First-principles data

compound & space group & case & theory & remark & VBM depth below vacuum [eV] \\
\hline
La₂Si₃O₉ & P6₃/m & (101̄0)-oriented surface, terminated by 2 O, with 2 O and 2 La beneath, from the bulk band edges & HSE06 & - & 7.6 \\
C22H34Co2N2O20 & P-1 & (10-1) surface, ending in CoO2 over H, from the bulk band edges & r2SCAN+rVV10 & - & 5.2 \\
Ca₃As₄ & Fdd2 & (130)-oriented surface, terminated by 2 As, with 3 Ca beneath, from the bulk band edges & HSE06 & - & 4.3 \\
tetraindium tritelluride & Pnnm & (120)-oriented surface, terminated by half a layer of Te, with In beneath, from the bulk band edges & r2SCAN+rVV10 & - & 4.6 \\
Cu₂MgGeSe₄ & I4̄2m & (101)-oriented surface, terminated by half a layer of Mg, with Se beneath, from the bulk band edges & r2SCAN & - & 5.2 \\
Ba₂IrO₅ & Pnma & (101)-oriented surface, terminated by 2 O, with Ba beneath, from the bulk band edges & r2SCAN & - & 4.4 \\
La₃FeInS₇ & P6₃ & (101̄0)-oriented surface, terminated by half a layer of Fe, with S, S, S, La, LaS, InS, La, S, S, S, S, La, InS, LaS, La, S, S, S, 2 Fe and S beneath, from the bulk band edges & HSE06 & - & 5.9 \\
Cd₂ZnTe₃ & Cc & (101)-oriented surface, Te-terminated, with Cd₂ZnTe beneath, from the bulk band edges & HSE06 & - & 5.7 \\
mercury(II) hydroxide fluoride & P2₁2₁2₁ & (100)-oriented surface, H-terminated, with O, F and 2 Hg beneath, from the bulk band edges & r2SCAN & - & 6.9 \\
KLi₃PbO₄ & P1̄ & (114)-oriented surface, KLi₃PbO₄-terminated, with KLi₃PbO₄ beneath, from the bulk band edges & HSE06 & - & 6.1 \\
calcite-type iron borate & - & (101̄4)-oriented surface, O-terminated, with FeBO beneath, from the bulk band edges & HSE06 & - & 8.6 \\
lithium phosphate & Pnma & (310)-oriented surface, terminated by 2 Li (out of Li₆P₂O₄), with O, O, Li₄P₂O₄ (out of Li₆P₂O₄) and O beneath, from the bulk band edges & HSE06 & - & 7.2 \\
CaCoN & P4₂/mmc & (101)-oriented surface, terminated by half a layer of Co, with Ca beneath, from the bulk band edges & HSE06 & - & 2.7 \\
SrBiO₂Br & Cmcm & (130)-oriented surface, BiO₂Br-terminated, with Sr beneath, from the bulk band edges & r2SCAN & - & 5.4 \\
La₂Ti₃O₉ & C2/m & (311̄)-oriented surface, Ti₃O₆-terminated, with La₂O₃ beneath, from the bulk band edges & r2SCAN & - & 6.6 \\
MgNiO₂ & P4/mmm & (001)-oriented surface, MgO-terminated, with NiO beneath, from the bulk band edges & HSE06 & - & 5.4 \\
tetragonal silver indium sulfide & - & (101)-oriented surface, Ag-terminated, with S beneath, from the bulk band edges & r2SCAN & - & 5.8 \\
Ba3P2O & Pbam & (010) surface, ending in Ba over O, from the bulk band edges & HSE06 & The ionisation energy lies outside the usual range, so it may be wrong & 1.5 \\
scandium fluoride & Pm3̄m & (110)-oriented surface, terminated by half a layer of F, with ScF beneath, from the bulk band edges & r2SCAN & - & 11.9 \\
double perovskite Ba₂MgTeO₆ & - & (100)-oriented surface, terminated by half a layer of Ba, with O beneath, from the bulk band edges & r2SCAN & - & 4.2 \\
LiBa₃Ru₂O₉ & Cmcm & (001)-oriented surface, BaO₃-terminated, with Ru beneath, from the bulk band edges & r2SCAN & - & 4.5 \\
MgZnS₂ & Pna2₁ & (110)-oriented surface, MgS-terminated, with MgS beneath, from the bulk band edges & r2SCAN & - & 6.2 \\
MgHgO₂ & R3̄m & (112̄6)-oriented surface, O-terminated, with MgHg beneath, from the bulk band edges & HSE06 & - & 7.8 \\
C5A3 (pentacalcium trialuminate) & - & (100)-oriented surface, terminated by 2 O, with CaAl beneath, from the bulk band edges & HSE06 & - & 6.2 \\
SrRhTeO₆ & P312 & (101̄1)-oriented surface, O-terminated, with O and Te beneath, from the bulk band edges & HSE06 & - & 7.2 \\
Sn₂OF₂ & C2/m & (110)-oriented surface, F-terminated, with Sn beneath, from the bulk band edges & HSE06 & - & 5.6 \\
BaPr₂ZnO₅ & I4/mcm & (101)-oriented surface, terminated by half a layer of O, with Pr beneath, from the bulk band edges & HSE06 & 4f levels left out & 6.1 \\
scandium(III) selenide & C2/c & (010)-oriented surface, ScSe₂-terminated, with Sc₂Se₂ beneath, from the bulk band edges & r2SCAN & - & 5.5 \\
CaNiP₂O₇ & P1̄ & (100)-oriented surface, O-terminated, with O beneath, from the bulk band edges & HSE06 & - & 9.2 \\
huntite-type YGa3(BO3)4 & R32 & (11-23) surface, ending in O over 2 O and B, from the bulk band edges & HSE06 & - & 8.3 \\
LuAlO3 & Pnma & (001) surface, ending in O over 2 O and Lu, from the bulk band edges & r2SCAN & - & 6.4 \\
Ce₂N₂Se & P3̄m1 & (0001)-oriented surface, terminated by half a layer of Se, with Ce beneath, from the bulk band edges & r2SCAN & - & 6.4 \\